{"compound": "AgAsO6Te", "space_group": "P-31c", "method": "hybrid DFT (HSE06)", "calculated smallest valence-to-conduction band separation at the same k-point [eV]": 2.11, "calculated Eg (with SOC) [eV]": 2.06, "calculated minimum direct band gap with spin-orbit coupling [eV]": 2.06}
{"compound": "Ba3Ni7Al2 intermetallic", "space_group": "R-3m", "method": "DFT (r2SCAN)", "Re(ε) at 633 nm": -5.4, "ε2 at 633 nm": 14}